CsK2I2Br (space group Cmmm); r2SCAN meta-GGA; crystal density: 3.149 g/cc; average nearest-neighbor distance: 3.451 Å; a: 7.319 Å; lattice constant b: 21.45 Å; c lattice constant: 7.318 Å; mean separation ⟨d⟩ between bromine and its 6 closest neighbors: 3.602 Å
Zn₁₄FeS₆Se₉ (space group P1); DFT (PBEsol); calculated electronic gap between occupied and empty levels: 0.000 eV
Zr₃O (space group P3̄1c); r2SCAN meta-GGA; ΔEf: -1.53 eV per atom
ZrTa₅Nb₄ (space group P4/mmm); r2SCAN meta-GGA; ΔEf: 0.04 eV per atom
Ba₂PdAu₆Si (space group R3̄m); r2SCAN meta-GGA; a: 6.664 Å; c lattice constant: 18.80 Å
GdSF (space group P4/nmm), neutral F vacancy, relative to the pure elements, supercell of 24 atoms; SevenNet-l3i5 (machine-learned potential); E_form: 5.34 eV
Rb₃Mn₂Br₇ (space group I4/mmm); DFT (PBEsol) (remark: not the ground state); ΔEf: -1.36 eV per atom
Ta₃NbCo₄P₄ (space group Pm); r2SCAN meta-GGA; ΔEf: -0.82 eV per atom
SrZrO₃ (space group Pmc2₁); TASK; median energy of optical excitations: 10.34 eV
Mo4SSe6Te (space group Pm), neutral Mo vacancy (site 4 of 4), 24-atom cell; r2SCAN0 (remark: doubtful: the cell, or its vacuum, may be too small for this result); calculated widest DOS gap near the Fermi level EF: 0.889 eV; calculated electronic gap between occupied and empty levels: 0.889 eV
SrAu₄CuGa₂ (space group R3̄m), (101̄0) surface plane, film thickness 5.1 Å; HSE06 hybrid DFT; calculated Eg: 0.00 eV
Pt7In (space group Fm-3m), Ag substituting for In, 1 in 4; DFT (PBEsol) (remark: doubtful); ΔE_sub: 1.18 eV
ScPdCuSn (space group F-43m), Al substituting for Sn, 1 in 8; r2SCAN meta-GGA; a: 6.443 Å; mean dopant–neighbour distance over the 8 closest atoms: 2.631 Å; volume change per atom: -0.964 %
Si₈C₂Sn₅Ge (space group I4̄2m); PET-MAD-S 1.6 (machine-learned potential) (remark: doubtful: the cell and its end members may not have kept one structure); energy of mixing ΔE_mix (reference states: Si₄CGe₃ and Si₄CSn₃, both in space group P4̄m2): 14.91 meV per atom
SrPt₄Ga₂ (space group P4₂/mnm), (001) surface plane, film thickness 8.0 Å; DFT (PBEsol); calculated Eg: 0.00 eV
Y4CNS2 (space group P2/m); PET-OMat-S (machine-learned potential); V/N: 18.3 Å^3/atom